First-principles data

- elementary step MoOI3* → MoOI2* + I* on Si-covered Mo(110) with 14.3 preadsorbed Si atoms per nm², in-plane cell area 1.12 nm²: harmonic transition-state theory on r²SCAN+rVV10//rev-vdW-DF2 (remark: the same calculation in rev-vdW-DF2 missed its lab check on clean surfaces' barriers; the surface itself rearranges) log10 of the backward rate constant in s⁻¹ (300 °C, per site at unit coverages) 6.8